Simulation summary

We ran transition-state theory on HSE06-D3(BJ)//r2SCAN+rVV10 on the reaction O-InMe(dmp)* + H2O → O-In(OH)(dmp)* + CH4 (co-reactant's ligand exchange; following O-H* + InMe2(dmp) → O-InMe(dmp)* + CH4; the grafted In is bonded to one O of the surface; dmp = 3-dimethylaminopropyl) on (101) surface of α-cristobalite SiO$_2$ with 4.9 Q³ silanols per nm² (1.63 nm² cell) (remark: r2SCAN+rVV10 missed its lab check on barriers) and found that its log10(k/s⁻¹) from the adsorbed state at 300 °C is 1.1 and its log10(k/s⁻¹) from the adsorbed state at 400 °C is 2.7.